First-principles data

At the r2SCAN meta-GGA level, the (100) surface of CuGaTe2 [P-4m2] shows a surface energy σ of 0.45 J/m².

According to r2SCAN+U, the cubic CuGa₅O₈ (1 1 1) surface [F-43m, no. 216] has a surface energy σ of 1.27 J/m².

According to r2SCAN meta-GGA, the (010) surface of LiInSiO4 [Pnma] (remark: may be polar) has a surface energy σ of 1.47 J/m².

According to r2SCAN meta-GGA, the tetragonal IrCu₂Al₇ (1 1 1) surface [P4/mnc, no. 128] has a surface energy σ of 1.42 J/m².

According to r2SCAN meta-GGA, the trigonal Rh₂Ag (01-12) surface [P-3m1, no. 164] has a surface energy σ of 1.74 J/m².

According to r2SCAN meta-GGA, the cubic NdCu₄Ag (2 1 1) surface [F-43m, no. 216] has a surface energy σ of 1.43 J/m².

At the r2SCAN meta-GGA level, the L12 ScIr₃ (2 2 1) surface [Pm-3m, no. 221] shows a surface energy σ of 2.32 J/m².

At the DFT (PBEsol) level, the rhombohedral Hf₂NiGa₃ (02-21) surface [R-3m, no. 166] (non-spin-polarized) shows a surface energy σ of 1.78 J/m².

According to r2SCAN meta-GGA, the orthorhombic BaAg₃Al₅ (1 3 0) surface [Cmcm, no. 63] has a surface energy σ of 0.94 J/m².

According to r2SCAN meta-GGA, the (12-32) surface of Hf2AuAl3 [R-3m] has a surface energy σ of 1.94 J/m².

At the r2SCAN meta-GGA level, the monoclinic Cu₂ZnGeTeS₃ (0 2 1) surface [Cm, no. 8] (remark: may be polar) shows a surface energy σ of 0.45 J/m².

At the r2SCAN meta-GGA level, the tetragonal SrAg₂Au₄ (1 1 0) surface [I4/mmm, no. 139] shows a surface energy σ of 0.72 J/m².